We ran DFT-PBEsol on RhTi3W2 [#139] (I4/mmm order with 56% unlike pairs) and found that its mean atomic volume is 15 Å³ per atom.
When KBiHf2O6 [R3] is calculated with optB88-vdW, the mean atomic volume is 14 Å³ per atom.
We ran PET-MAD-S 1.6+D3(BJ) (machine-learned potential) on Xe [#194] (at 8 GPa) and found that its mean atomic volume is 37 Å³ per atom.
When IrNi3Ti4 [#166] (-0.8% biaxial strain in the (0001) plane) is calculated with r2SCAN+rVV10, the mean atomic volume is 14 Å³ per atom.